monoclinic Nb5HfC4 (C2/m) by DFT (r2SCAN) => energy of formation -0.65 eV/atom